An O atom (bonded to 2 Ga and 1 Zn; 3.45 Å from the defect) at an O vacancy holding one H (charge +1; as H on metal; the missing O was bonded to 2 In, 1 Ga and 1 Zn; nearest metals Ga at 1.8 Å, In at 2.2 Å, In at 2.3 Å, Zn at 2.4 Å and In at 3.6 Å) in non-crystalline InGaZnO4 formed by cooling at 270 kelvin per picosecond was studied in HSE06 on r2SCAN geometries (remark: such values missed their lab check; a learned potential made the glass), where its ¹⁷O QCC (C_Q) equals 5.42 MHz. the gas-phase dissociative ionization e⁻ + ZrCl(NMe2)2 → Zr(NMe2)2⁺ + Cl + 2 e⁻ was studied in PBE0-D3(BJ)//ωB97X-D3(BJ) (remark: not checked against measurements), where its reaction threshold energy from thermochemistry at 0 K equals 10.86 eV. Within optB88-vdW//rev-vdW-DF2, CH3 on W(110) (remark: the same calculation in rev-vdW-DF2 missed its lab check) is found to have an energy of adsorption (negative = exothermic) of -2.58 eV and a formation energy relative to CH4(g) and H2(g) of -0.16 eV. Within r2SCAN, a vacant N site near the interface of SiO2 on Si3N4 (1.8 Å into the amorphous Si3N4 from interface 1, at a site bonded to 3 Si, Fermi level at the VBM of amorphous Si3N4, against N2 molecules) (remark: one site in one model; not checked against measurements) is found to have an E_f (q = -1) of 6.22 eV. Within LC-ωPBE-D3(BJ)/SMD//B3LYP-D4, Si–Si bond cleavage in Si(SiH3)F2-SiH3 (a cluster model of silicon) via acid hydrolysis with aqueous H3O⁺ (3 further explicit waters, etchant at 1 mol/L, direct path with no adduct) (remark: this method missed its lab check; probably too high, as the hydronium must stay beside the bond) is found to have a free energy of the pre-reaction complex with respect to the isolated reactants at 25 °C of 38.3 kJ mol⁻¹, a Gibbs energy of the transition state relative to the separated reactants (Si-O forms, Si-Si breaks and H transfer, 25 °C) of 167.6 kJ/mol and a ΔGPC relative to isolated reactants (T = 25 °C) of -64.5 kJ mol⁻¹. Within PBEsol ΔSCF on r2SCAN+rVV10 geometries, an Al atom (in AlCl2; bonded to 2 Cl, and to 3 O of the surface) of the adsorbed product of the step O-H* + AlCl3 → O-AlCl2* + HCl on hydroxylated α-Al2O3(0001) termination with 15.3 μ-OH/nm² (coverage 0.73 per nm²) (remark: its lab check passed, but had no case like this; the product may have lower forms) is found to have a XPS chemical shift of Al 2p3/2 from the substrate component of 1.15 eV. the gas-phase dissociative electron attachment e⁻ + Al(C5Me5)Me2 → Al(C5Me5)Me + CH3⁻ was studied in PBE0-D3(BJ)//ωB97X-D3(BJ) (remark: not checked against measurements), where its reaction threshold energy from thermochemistry at 0 K equals 3.21 eV. the reaction Ru(dmbd)(CO)2* → Ru(CO)2* + dmbd* on Ru/Si-terminated CsCl-type RuSi(110) (dmbd: 2,3-dimethylbutadiene) was studied in RPBE//rev-vdW-DF2 (remark: the saddle has no imaginary mode on a rigid slab), where its Ea from the adsorbed reactant equals 1.39 eV. The nitrogen self-interstitial in beta-Si3N4 (charge -2, spin 1/2, about C1 symmetry, nucleus: N with 3 Si at 1.70 to 1.83 Å, 2.3 Å from the atom with the most spin) was studied in DD-PBE0 on HSE06 geometries (remark: this charge is never the stable one), where its ¹⁴N isotropic hyperfine coupling constant equals 6.48 MHz, its ¹⁴N anisotropic hyperfine constant b (A∥ = a + 2b) equals 5.04 MHz, its ¹⁴N nuclear quadrupole coupling constant equals -2.11 MHz and its integrated spin magnetization in the atom's Voronoi volume equals 0.087 electrons. Ruthenium at the gallium position in Al7GaN8 in Cm (an ordered alloy) was studied in r2SCAN with HSE06 band edges (remark: less sure for a partly filled d or f shell; a charge may not be stable; an unsure finite-size correction; the host's gap may be too narrow), where its (+2/+3) CTL above the VBM equals 0.22 eV and its (+2/+3) CTL below the CBM equals 5.01 eV. A Zn atom (bonded to 4 O at 1.90 to 2.10 Å) in amorphous In-Ga-Zn oxide (In:Ga:Zn = 5:1:3) (defect-free, quenched sample 3) was studied in HSE06 on r2SCAN geometries (remark: such values missed their lab check; a learned potential made the glass), where its electric quadrupole interaction constant C_Q(⁶⁷Zn) equals 25.0 MHz. gaseous MoO(OMe)2 (name: dimethoxooxomolybdenum) was studied in ωB97M-V without VV10//ωB97X-D3(BJ) (remark: a ground state's spin is unsure), where its total dipole moment equals 3.97 D. Within ωB97M-V//ωB97X-D3(BJ), the dissociation of gaseous CH2FCN⁺ into CHFCN and H⁺ (parent molecule: fluoroacetonitrile) (remark: not checked against measurements) is found to have a fragmentation energy at 0 K of 5.02 eV. the product-side complex on the gas-phase ligand-exchange pathway from Co(CH2CHCH2)(CO)3 + SiH2Cl2 to CoCl(CO)3 + SiH2ClCH2CHCH2 (singlet) was studied in ωB97M-V//ωB97X-D3(BJ) (remark: not checked against measurements), where its enthalpy change from the free reactants at 298 K equals 10.7 kJ mol⁻¹. The reaction O-[C5H13O2Si]* + Hf(OtBu)4 → O-Hf(OtBu)3* + [C5H13O2Si]OtBu (Hf(OtBu)4 = tetrakis(tert-butoxo)hafnium) at a full inhibitor layer of trimethoxy(propyl)silane (bound by Si(nPr)(OMe)3 + H* → SiC5H13O2* + CH4O; 2.8 per nm²), less one molecule per cell, on amorphous SiO2 film surface with an areal OH density of 4.1/nm² (1.45 nm² cell) was studied in r2SCAN+rVV10 (remark: not checked against measurements; an unconfirmed saddle; crowded by its periodic images; one patch of a glass that a learned potential made; the slab has a lower form), where its transition-state energy relative to the adsorbed state equals 2.29 eV. one C atom filling a single Ti vacancy 1.3 Å beneath the Al-terminated (110) facet of Al3Ti (C relaxes off the site) was studied in r2SCAN+rVV10 on rescaled rev-vdW-DF2 geometries (remark: the same calculation in rev-vdW-DF2 missed its lab check on pure metals; metastable, as a structure with a displaced host atom lies lower), where its energy cost of replacing one titanium atom by carbon, relative to gaseous CH4 less 2 H2 and to solid titanium equals 4.67 eV and its solute segregation energy (zero at the corresponding site 4.0 Å deep, negative where this site is more stable) equals 0.05 eV. Within ωB97M-V//ωB97X-D3(BJ), the gas-phase dissociation CF3C≡CF⁻ → CF3 + C2F⁻ (parent molecule: tetrafluoropropyne) (remark: not checked against measurements) is found to have a fragmentation energy at 0 K of 3.02 eV. Within r2SCAN, a free-standing 0.69 nm thick (100) film of ZrN in Fm-3m (3 atomic layers, 300 K, current along [011]) (remark: not checked against measurements) is found to have a ballistic conductance per unit width of 8.66 G₀/nm, a ballistic conductance per unit cross-sectional area of 0.977 ×10¹⁵ S/m², an area-normalized ballistic conductance relative to bulk of 0.866 and a conductivity relative to bulk at the same constant relaxation time of 0.770. Within r2SCAN+rVV10, (cyclopentadienyl)tris(dimethylamido)hafnium adsorbed on a full inhibitor layer of 3-hexyne (bound by hexyne → C6H9* + ½ H2; 3.2 per nm²) on clean Ru(0001) surface (1.57 nm² cell) is found to have a minimum Hf(molecule)–H(inhibitor) distance of 3.17 angstrom, a z(Hf, precursor) − z(top heavy atom, undisturbed layer) of 3.1 angstrom and an adsorbate net charge from Bader analysis of 0.01 e. Slip by 1/2[1-10] on (111) in GaSb in F-43m (in the shuffle set, under 3% tensile strain along the plane's normal, counting the work against that constant stress) was studied in PBEsol on r2SCAN geometries (remark: not checked against measurements), where its γus (normal and lateral relaxation) equals 792 mJ/m². Within ωB97X-D3(BJ), the homogeneous gas-phase protolytic reaction between SiH(CH3)3 and HI producing SiHI(CH3)2 and CH4 is found to have a length of the first reactant's silicon–carbon bond undergoing reaction of 1.87 angstrom, a Mayer bond order of the first reactant's reacting silicon–carbon bond of 1.11, a q(Si) (Hirshfeld, reactant 1) of 0.36 e, a R_H–I (reacting bond in reactant 2) of 1.61 angstrom and a Mayer bond index for the H-I bond that reacts in the second reactant of 0.99. Within CCSD(T)//ωB97X-D3(BJ), the I⁻ + CHFCl⁺ ion-pair channel of gas-phase CHFClI under electron impact (remark: not checked against measurements) is found to have a reaction threshold energy from thermochemistry at 0 K of 7.51 eV. Within HSE06 on r2SCAN geometries, an O atom (bonded to 1 In, 1 Ga and 2 Zn; 2.26 Å from the defect) at an O vacancy (charge +2; the missing O was bonded to 3 In; nearest metals In at 2.2 Å, In at 2.5 Å, Ga at 2.7 Å, Zn at 2.7 Å and Zn at 2.8 Å) in a-In–Ga–Zn–O with cation ratio In:Ga:Zn = 2:1:1 (remark: such values missed their lab check; a learned potential made the glass; includes a lasting rearrangement of the glass; the sign means little, as η is near 1) is found to have a ¹⁷O QCC (C_Q) of -3.01 MHz. Within LAK on r2SCAN geometries, an O atom (bonded to 1 Ga and 3 Zn; 3.84 Å from the defect) at interstitial H (charge +1; as a hydroxyl; nearest metals Ga at 2.2 Å, Zn at 2.4 Å, Zn at 2.5 Å, Zn at 2.6 Å and Ga at 2.7 Å) in amorphous Ga-Zn-O with Ga:Zn = 1:1 (remark: such values missed their lab check; a learned potential made the glass) is found to have a ¹⁷O QCC (C_Q) of 1.95 MHz. Within r2SCAN+rVV10, the reaction Ge-S + HF → Ge-F + H-S of one molecule with one Ge-S bond in vitreous GeS2 (at one 2.26 Å bond picked as typical, with the attacked Ge bonded to 4 S, and the leaving S to 2 Ge at an angle of 82° to the bond, at the transition state) (remark: a learned potential made the glass) is found to have a partial-Hessian imaginary frequency (remaining host atoms fixed) of 609 cm-1, a distance of the departing sulfur atom from the attacked germanium atom of 2.45 angstrom, a Ge–F distance (attacked atom to the molecule's F) of 2.10 angstrom, a distance between the attacking molecule's fluorine and the transferring hydrogen of 1.39 angstrom and a r(leaving S···transferred H) of 1.47 angstrom. Within r2SCAN+rVV10, a surface Ge atom (bonded to 4 Ge; 3.3 Å below the surface's top heavy atom; one of 8 alike) of Ge(100)-(2×1), with one Cl on each dimer atom is found to have a min. Ge-Ge bond distance of 2.45 angstrom and a longest Ge-Ge bond distance of 2.47 angstrom. the isolated neutral H–Ta diatomic system (lowest electronic state found, head-on collision, by centre-of-mass energy) was studied in scalar-relativistic LDA (remark: not checked against measurements; lacks spin-orbit coupling, which matters here), where its distance of closest approach r0 at E = 1 eV equals 1.192 angstrom, its distance of closest approach r0 at E = 3 eV equals 1.115 angstrom, its distance of closest approach r0 at E = 10 eV equals 0.956 angstrom, its distance of closest approach r0 at E = 30 eV equals 0.759 angstrom and its distance of closest approach r0 at E = 100 eV equals 0.541 angstrom. Within r2SCAN ΔSCF on r2SCAN+rVV10 geometries, an O atom (in C2H3O2; bonded to C, and to Hf of the surface) of reacted acetic acid (split into C2H3O2 (on Hf) and H (on O)) on hydroxylated m-HfO2(001) slab with 7.6 bridge-bonded OH per nm² of surface (coverage 0.95 per nm²) (remark: not checked against measurements; other products may be lower) is found to have an O 1s binding energy minus that of O bonded to C in gaseous AcOH of -1.42 eV, an initial-state contribution to the O 1s core-level shift relative to O bonded to C in gas-phase AcOH of 0.38 eV and a final-state contribution to the O 1s core-level shift relative to O bonded to C in gas-phase AcOH of -1.80 eV. Within PBE0-D3(BJ)//ωB97X-D3(BJ), the gas-phase dissociative ionization e⁻ + AlHMe → AlMe + H⁺ + 2 e⁻ (remark: not checked against measurements) is found to have a reaction threshold energy from thermochemistry at 0 K of 15.65 eV. 5L-WS2 in the AbA-BcB-AbA-BcB-AbA configuration (sites lettered from the bottom, anions in capitals) was studied in HSE06-D3(BJ) on r2SCAN+rVV10 geometries (remark: not checked against measurements), where its electrostatic potential jump from the vacuum below to the vacuum above equals 0.0 mV and its 2D polarization Pz (+z upward, normal to the layers) equals 0.000 pC/m. the dissociative ionization channel e⁻ + SF5Br → SF4Br⁺ + F + 2e⁻ (gas phase, cation as an ion–neutral complex) was studied in B2GP-PLYP-D3(BJ)//ωB97X-D3(BJ) (remark: not checked against measurements), where its reaction threshold energy from thermochemistry at 0 K equals 12.70 eV. a coherent, periodic (111) multilayer of perovskite-phase SrTiO3 and LaScO3 (1 and 1 cation planes in turn, stress-free, space group Pc, pseudocubic axes a ≤ b ≤ c) was studied in PBEsol (remark: not checked against measurements; omits the quantum motion that keeps real SrTiO3 non-polar), where its mean Ti polar displacement ⟨ua⟩ equals 0.012 angstrom, its avg. Ti polar shift ∥ b equals 0.006 angstrom and its mean Ti polar displacement along the c axis equals 0.006 angstrom.